Calculated properties

1. Ca5Pt2Sn5 (C2/m): r2SCAN meta-GGA minimum Pt–Sn interatomic distance 2.72 Å, minimum Ca–Pt interatomic distance 2.95 Å, minimum Ca–Sn interatomic distance 3.12 Å, minimum Sn–Sn interatomic distance 3.14 Å
2. Al3AgPa2 (P63/mmc): r2SCAN meta-GGA minimum Pa–Pa interatomic distance 2.70 Å, minimum Ag–Al interatomic distance 2.73 Å
3. AlRb6As3 (P21/m): r2SCAN+rVV10 minimum Al–As interatomic distance 2.40 Å, minimum Rb–Rb interatomic distance 3.39 Å, minimum Rb–As interatomic distance 3.44 Å
4. InBiSrBaO6 (P42/nnm): r2SCAN meta-GGA minimum Bi–O interatomic distance 2.10 Å, minimum In–O interatomic distance 2.15 Å, minimum Sr–O interatomic distance 2.53 Å, minimum Ba–O interatomic distance 2.76 Å
5. RhBaSb (P21/c): r2SCAN+rVV10 minimum Rh–Sb interatomic distance 2.56 Å, minimum Ba–Rh interatomic distance 3.04 Å
6. Zn7Cu2Zr3 (R-3m): r2SCAN meta-GGA minimum Cu–Zn interatomic distance 2.48 Å, minimum Zn–Zn interatomic distance 2.52 Å, minimum Zr–Cu interatomic distance 2.96 Å, minimum Zr–Zn interatomic distance 2.97 Å
7. CaNb2O(P4O13)(P2O7) (C2/m): r2SCAN meta-GGA minimum P–O interatomic distance 1.47 Å, minimum Nb–O interatomic distance 1.72 Å, minimum Ca–O interatomic distance 2.28 Å
8. AcSr2NaF8 (Pmmm): r2SCAN meta-GGA minimum Sr–F interatomic distance 2.38 Å, minimum Ac–F interatomic distance 2.46 Å, minimum Na–F interatomic distance 2.53 Å
9. BiSrBa2O6 (R-3): r2SCAN meta-GGA minimum Bi–O interatomic distance 2.10 Å, minimum Sr–O interatomic distance 2.43 Å, minimum Ba–O interatomic distance 2.69 Å
10. Ru3NiY4 (I4/mmm): r2SCAN meta-GGA minimum Y–Ru interatomic distance 2.93 Å, minimum Y–Ni interatomic distance 2.94 Å
11. C10H6F3LiN6 (P-1): r2SCAN+rVV10 minimum C–H interatomic distance 1.09 Å, minimum C–N interatomic distance 1.15 Å, minimum C–F interatomic distance 1.33 Å, minimum Li–N interatomic distance 1.99 Å
12. RbCl2F7 (P-1): r2SCAN meta-GGA minimum Cl–F interatomic distance 1.67 Å, minimum Rb–F interatomic distance 2.84 Å
13. Cu3Sr2As4 (P-4m2): r2SCAN meta-GGA minimum Cu–As interatomic distance 2.45 Å, minimum Sr–Cu interatomic distance 3.18 Å
14. Al6MgO10 (Cm): r2SCAN meta-GGA minimum Al–O interatomic distance 1.72 Å, minimum Mg–O interatomic distance 1.90 Å
15. CoCu2NaF6 (P1): r2SCAN+U minimum Cu–F interatomic distance 1.95 Å, minimum Co–F interatomic distance 2.01 Å, minimum Na–F interatomic distance 2.20 Å
16. Sr3BiS4 (I4/mmm): r2SCAN+rVV10 minimum Bi–S interatomic distance 2.91 Å, minimum Sr–S interatomic distance 2.96 Å